Calculated properties

r2SCAN predicts that Sn2PbO6 in Pbcn has an average volume per atom of 12.4 A^3/atom.